| Compound | Space group | System | Method | Result |
|---|---|---|---|---|
| Cs3AuSi4 | Pmmn, No. 59 | temperature: 300 | r²SCAN | lattice thermal conductivity along the most conductive direction at 300 K (BTE, r2SCAN) 0.72 W/(m K); lattice contribution to the thermal conductivity at 300 K (directional average, single isotope per element, r2SCAN + BTE) 0.52 W/(m K); four-phonon (4ph) share of scattering among the phonons responsible for heat transport at 300 K from the Peierls–Boltzmann equation in r2SCAN 19.3 %; thermal-conductivity-weighted median phonon mean free path at 300 K from r2SCAN BTE calculations 10.3 nm; κL along a at 300 K (BTE, r2SCAN) 0.49 W/(m K); BTE-calculated b-direction phonon thermal conductivity κph at 300 K in r2SCAN 0.34 W/(m K) |
| ZnAlON | R3m, No. 160 | temperature: 300, grain: 20 | r²SCAN | lattice thermal conductivity along the most conductive direction at 300 K (BTE, r2SCAN) 52.38 W/(m K); lattice contribution to the thermal conductivity at 300 K (directional average, single isotope per element, r2SCAN + BTE) 53.70 W/(m K); four-phonon (4ph) share of scattering among the phonons responsible for heat transport at 300 K from the Peierls–Boltzmann equation in r2SCAN 5.5 %; thermal-conductivity-weighted median phonon mean free path at 300 K from r2SCAN BTE calculations 87.5 nm; κL along a at 300 K (BTE, r2SCAN) 52.38 W/(m K); BTE-calculated b-direction phonon thermal conductivity κph at 300 K in r2SCAN 52.38 W/(m K) |
| Tl2AgGa3Al4S12 | P1 | - | r²SCAN | lattice thermal conductivity along the most conductive direction at 300 K (BTE, r2SCAN) 1.38 W/(m K) |
| MgZnF4 | Cmmm | temperature: 300 | r²SCAN | lattice thermal conductivity along the most conductive direction at 300 K (BTE, r2SCAN) 14.37 W/(m K); lattice contribution to the thermal conductivity at 300 K (directional average, single isotope per element, r2SCAN + BTE) 10.86 W/(m K); four-phonon (4ph) share of scattering among the phonons responsible for heat transport at 300 K from the Peierls–Boltzmann equation in r2SCAN 9.0 %; thermal-conductivity-weighted median phonon mean free path at 300 K from r2SCAN BTE calculations 15.1 nm; κL along a at 300 K (BTE, r2SCAN) 8.85 W/(m K); BTE-calculated b-direction phonon thermal conductivity κph at 300 K in r2SCAN 8.95 W/(m K) |
| Mg2CdSb2 | P42/nmc | temperature: 300 | r2SCAN+rVV10 | lattice thermal conductivity along the most conductive direction at 300 K (BTE, r2SCAN) 1.39 W/(m K); lattice contribution to the thermal conductivity at 300 K (directional average, single isotope per element, r2SCAN + BTE) 1.32 W/(m K); four-phonon (4ph) share of scattering among the phonons responsible for heat transport at 300 K from the Peierls–Boltzmann equation in r2SCAN 16.9 %; thermal-conductivity-weighted median phonon mean free path at 300 K from r2SCAN BTE calculations 39.0 nm; κL along a at 300 K (BTE, r2SCAN) 1.39 W/(m K); BTE-calculated b-direction phonon thermal conductivity κph at 300 K in r2SCAN 1.39 W/(m K) |
| tetragonal lithium metaborate | - | temperature: 300 | r²SCAN | lattice thermal conductivity along the most conductive direction at 300 K (BTE, r2SCAN) 37.77 W/(m K); lattice contribution to the thermal conductivity at 300 K (directional average, single isotope per element, r2SCAN + BTE) 36.41 W/(m K); four-phonon (4ph) share of scattering among the phonons responsible for heat transport at 300 K from the Peierls–Boltzmann equation in r2SCAN 4.0 %; thermal-conductivity-weighted median phonon mean free path at 300 K from r2SCAN BTE calculations 72.1 nm; κL along a at 300 K (BTE, r2SCAN) 33.94 W/(m K); BTE-calculated b-direction phonon thermal conductivity κph at 300 K in r2SCAN 33.94 W/(m K) |
| Pt2SiS6 | P-31m, No. 162 | temperature: 300 | r2SCAN+rVV10 | lattice thermal conductivity along the most conductive direction at 300 K (BTE, r2SCAN) 58.99 W/(m K); lattice contribution to the thermal conductivity at 300 K (directional average, single isotope per element, r2SCAN + BTE) 41.11 W/(m K); four-phonon (4ph) share of scattering among the phonons responsible for heat transport at 300 K from the Peierls–Boltzmann equation in r2SCAN 2.8 %; thermal-conductivity-weighted median phonon mean free path at 300 K from r2SCAN BTE calculations 154.6 nm; κL along a at 300 K (BTE, r2SCAN) 58.99 W/(m K); BTE-calculated b-direction phonon thermal conductivity κph at 300 K in r2SCAN 58.99 W/(m K) |
| VBO4 | I41/amd, No. 141 | temperature: 300 | r²SCAN | lattice thermal conductivity along the most conductive direction at 300 K (BTE, r2SCAN) 45.41 W/(m K); lattice contribution to the thermal conductivity at 300 K (directional average, single isotope per element, r2SCAN + BTE) 37.07 W/(m K); four-phonon (4ph) share of scattering among the phonons responsible for heat transport at 300 K from the Peierls–Boltzmann equation in r2SCAN 3.1 %; thermal-conductivity-weighted median phonon mean free path at 300 K from r2SCAN BTE calculations 65.1 nm; κL along a at 300 K (BTE, r2SCAN) 32.56 W/(m K); BTE-calculated b-direction phonon thermal conductivity κph at 300 K in r2SCAN 32.56 W/(m K) |
| NaInSb2 | P21, No. 4 | - | r2SCAN+rVV10 | lattice thermal conductivity along the most conductive direction at 300 K (BTE, r2SCAN) 0.69 W/(m K) |
| Tl2CuCdScTe4 | C2/m, No. 12 | - | r²SCAN | lattice thermal conductivity along the most conductive direction at 300 K (BTE, r2SCAN) 0.49 W/(m K); lattice contribution to the thermal conductivity at 300 K (directional average, single isotope per element, r2SCAN + BTE) 0.31 W/(m K); four-phonon (4ph) share of scattering among the phonons responsible for heat transport at 300 K from the Peierls–Boltzmann equation in r2SCAN 25.1 %; thermal-conductivity-weighted median phonon mean free path at 300 K from r2SCAN BTE calculations 2.3 nm; κL along a at 300 K (BTE, r2SCAN) 0.26 W/(m K); BTE-calculated b-direction phonon thermal conductivity κph at 300 K in r2SCAN 0.49 W/(m K) |
| Cd2Si2AsP3 | C2, No. 5 | - | r²SCAN | lattice thermal conductivity along the most conductive direction at 300 K (BTE, r2SCAN) 10.55 W/(m K) |
| TiPtSi | F-43m, No. 216 | temperature: 300 | r²SCAN | lattice thermal conductivity along the most conductive direction at 300 K (BTE, r2SCAN) 28.94 W/(m K); lattice contribution to the thermal conductivity at 300 K (directional average, single isotope per element, r2SCAN + BTE) 30.33 W/(m K); four-phonon (4ph) share of scattering among the phonons responsible for heat transport at 300 K from the Peierls–Boltzmann equation in r2SCAN 3.0 %; thermal-conductivity-weighted median phonon mean free path at 300 K from r2SCAN BTE calculations 106.7 nm; κL along a at 300 K (BTE, r2SCAN) 28.94 W/(m K); BTE-calculated b-direction phonon thermal conductivity κph at 300 K in r2SCAN 28.94 W/(m K) |
| Zn2InPSe2 | Imm2, No. 44 | temperature: 300 | r2SCAN+rVV10 | lattice thermal conductivity along the most conductive direction at 300 K (BTE, r2SCAN) 13.75 W/(m K); lattice contribution to the thermal conductivity at 300 K (directional average, single isotope per element, r2SCAN + BTE) 12.95 W/(m K); four-phonon (4ph) share of scattering among the phonons responsible for heat transport at 300 K from the Peierls–Boltzmann equation in r2SCAN 15.7 %; thermal-conductivity-weighted median phonon mean free path at 300 K from r2SCAN BTE calculations 141.8 nm; κL along a at 300 K (BTE, r2SCAN) 13.75 W/(m K); BTE-calculated b-direction phonon thermal conductivity κph at 300 K in r2SCAN 12.06 W/(m K) |
| BeSi4O9 | Cccm, No. 66 | temperature: 300 | r²SCAN | lattice thermal conductivity along the most conductive direction at 300 K (BTE, r2SCAN) 8.01 W/(m K); lattice contribution to the thermal conductivity at 300 K (directional average, single isotope per element, r2SCAN + BTE) 6.66 W/(m K); four-phonon (4ph) share of scattering among the phonons responsible for heat transport at 300 K from the Peierls–Boltzmann equation in r2SCAN 15.4 %; thermal-conductivity-weighted median phonon mean free path at 300 K from r2SCAN BTE calculations 66.3 nm; κL along a at 300 K (BTE, r2SCAN) 6.34 W/(m K); BTE-calculated b-direction phonon thermal conductivity κph at 300 K in r2SCAN 5.59 W/(m K) |
| Sr3BN3 | P4/mmm, No. 123 | temperature: 300 | r²SCAN | lattice thermal conductivity along the most conductive direction at 300 K (BTE, r2SCAN) 5.53 W/(m K); lattice contribution to the thermal conductivity at 300 K (directional average, single isotope per element, r2SCAN + BTE) 4.81 W/(m K); four-phonon (4ph) share of scattering among the phonons responsible for heat transport at 300 K from the Peierls–Boltzmann equation in r2SCAN 13.9 %; thermal-conductivity-weighted median phonon mean free path at 300 K from r2SCAN BTE calculations 16.0 nm; κL along a at 300 K (BTE, r2SCAN) 5.53 W/(m K); BTE-calculated b-direction phonon thermal conductivity κph at 300 K in r2SCAN 5.53 W/(m K) |
| ZnGa2GeN4 | I-42m, No. 121 | temperature: 300, grain: 20 | r²SCAN | lattice thermal conductivity along the most conductive direction at 300 K (BTE, r2SCAN) 91.95 W/(m K); lattice contribution to the thermal conductivity at 300 K (directional average, single isotope per element, r2SCAN + BTE) 98.08 W/(m K); four-phonon (4ph) share of scattering among the phonons responsible for heat transport at 300 K from the Peierls–Boltzmann equation in r2SCAN 3.4 %; thermal-conductivity-weighted median phonon mean free path at 300 K from r2SCAN BTE calculations 354.9 nm; κL along a at 300 K (BTE, r2SCAN) 86.93 W/(m K); BTE-calculated b-direction phonon thermal conductivity κph at 300 K in r2SCAN 86.93 W/(m K) |